Calculated properties

- Rb2GeBr4 [P42/m, #84]: DFT-r2SCAN density 3.22 g/cm³, cohesive energy 2.90 eV/atom
- ReGe2 (rhenium germanide) [Pnma, #62]: DFT-r2SCAN density 11.92 g/cm³, energy above competing phases 154 meV/atom, cohesive energy 4.95 eV/atom, states at Fermi level 0.36 per eV per atom